isolated slab with 6 metal-atom layers built from bulk P42/nmc ZrO2 in the (001) orientation, hkl in the 3.6 × 3.6 × 5.2 Å cell setting, 2 NH3/26 Å² adsorbed on each face / r²SCAN+rVV10 (remark: not checked against measurements; the lowest empty level may be a vacuum state; it may have no barrier to the lower form; sensitive to the arrangement of H; only metastable; the k-mesh can miss a band edge) / depth of the conduction band minimum below the vacuum level, averaged over both faces 0.48 eV / calculated energy gap (counting any surface states) 3.98 eV
vacuum-separated HfO2 (111) slab containing 5 cation planes and constructed from the non-centrosymmetric orthorhombic structure (space group Pca2_1), 45 Å² surface cell with 1 O chemisorbed on each side in a peroxide configuration, polar along [001] / one-shot HSE06 on r²SCAN+rVV10 orbitals and geometries (remark: not checked against measurements; the k-mesh can miss a band edge) / bulk-based EA of the positively polarized surface 0.96 eV / electron affinity from the bulk CBM at the negative polar surface 3.47 eV
a free-standing (100) film of 6 cation layers cut from polar orthorhombic (Pca21) Hf0.5Zr0.5O2, polar axis c, Hf and Zr in alternate planes, with 1 × (O replaced by 2 Cl) on each face per 26 Å² cell / r²SCAN+rVV10 (remark: not checked against measurements; the k-mesh can miss a band edge) / bulk-based EA of the positively polarized surface 4.52 eV / electron affinity from the bulk CBM at the negative polar surface 4.84 eV